Calculated properties

r2SCAN gives AgIn2NiSb2 (F222) a cell volume per atom of 21.3 Å3/atom.